| Formula | Space group | System | Functional | Result |
|---|---|---|---|---|
| wurtzite AlN | P6_3mc | Ti(Al)-H(i) associate, charge -2, spin 1, about Cs symmetry, nucleus: Al with 4 N at 1.83 to 1.91 Å, 3.23 Å from the atom with the most spin, mean of 2 alike | DFT-HSE06 | quadrupole coupling eQVzz/h of ²⁷Al -5.29 MHz; field-gradient asymmetry η 0.36; net spin on the atom (in its Voronoi cell) 0.005 electrons; net s spin on the atom (in its PAW sphere) 0.001 electrons; net p spin on the atom (in its PAW sphere) 0.002 electrons |
| corundum (Al2O3) | - | C(Al)-Ca(Al) associate, charge -1, spin 1/2, about C1 symmetry, nucleus: Al with 6 O at 1.80 to 2.10 Å, 3.16 Å from the atom with the most spin | DD-PBE0 on HSE06 geometries | quadrupole coupling eQVzz/h of ²⁷Al 5.59 MHz; net spin on the atom (in its Voronoi cell) 0.007 electrons |